First-principles data

We ran RPBE on rescaled r2SCAN geometries on P bound to the Al vacancy in NbAl$_{3}$ (niobium trialuminide) (space group #139) (lowest-energy Al site, P coordinated by 8 Al and 4 Nb) (remark: not checked against measurements; includes the vacancy's move to another kind of site) and found that its E$_{b}$ of interstitial P to the vacancy (no ZPE, E$_{b}$ > 0 for attraction) is 5.18 eV and its P–vacancy binding energy (relative to interstitial P, positive for attraction, with r2SCAN ZPE correction) is 5.21 eV.

When P trapped at a vacancy of Si in CoSi (space group P213) (P next to 7 Co and 6 Si) is calculated with PBEsol on rescaled r2SCAN geometries (remark: not checked against measurements), the E$_{b}$ of interstitial P to the vacancy (no ZPE, E$_{b}$ > 0 for attraction) is 8.24 eV and the P–vacancy binding energy (relative to interstitial P, positive for attraction, with r2SCAN ZPE correction) is 8.25 eV.